Simulation summary

Task: estimate the rev-vdW-DF2 result for the (100) surface of LaRuSi3 (I4mm) (6.4 Å film) (remark: doubtful: it includes the strain energy of another functional's geometry).
Answer: surface energy 1.49 J/m2

Q: What does PET-OMat-S (machine-learned potential) give for the L10 TiGa (1 1 0) surface (9.8 Å thick film)?
A: The surface energy is 1.38 J/m2.

Q: What does rSCAN give for the wurtzite GaP (101̄0) surface (13.4 Å thick film) (remark: doubtful: it includes the strain energy of another functional's geometry)?
A: The surface energy is 0.78 J/m2.
Experimentally, GaP (zinc-blende, F-43m) has a surface energy of 1.9 J/m² ((110) face).

Q: What does MEAM (force field) give for the intermetallic CoFe (1 0 0) surface (C2/m, No. 12) (8.5 Å thick film)?
A: The surface energy is 2.42 J/m2.

Task: estimate the PET-OMat-S (machine-learned potential) result for the (1 1 0) face of gallium antimonide (GaSb) (17.1 Å thick film).
Answer: surface energy 0.44 J/m2

Q: What does MACE-MPA-0 (machine-learned potential) give for the (11-20) surface of CuPt-ordered Ga2PAs (R3m) (11.8 Å film)?
A: The surface energy is 0.63 J/m2.

Q: What does PBE give for the (010) surface of IrPt (Pmmn) (11.6 Å film) (remark: doubtful: it includes the strain energy of another functional's geometry)?
A: The surface energy is 2.34 J/m2.

Task: estimate the PBE result for the (110) surface of MnSb4 (C2/m) (7.9 Å film).
Answer: surface energy 0.64 J/m2

Q: What does LDA give for the (100) surface of NbAs2 (C2/m) (4.1 Å film) (remark: doubtful: it includes the strain energy of another functional's geometry)?
A: The surface energy is 1.39 J/m2.

Q: What does rigid-ion Morse (force field) give for the SnSiO₄ (1 0 0) surface (Pmn2₁, No. 31) (4.4 Å thick film)?
A: The surface energy is 2.11 J/m2.

Task: estimate the PET-OMat-S (machine-learned potential) result for the (010) surface of TaVH (Cm) (4.8 Å film).
Answer: surface energy 2.32 J/m2

Task: estimate the MACE-MPA-0 (machine-learned potential) result for the (1 1 0) face of titanium tin sulfide (TiSnS₄) (Imma, No. 74) (7.5 Å thick film).
Answer: surface energy 0.32 J/m2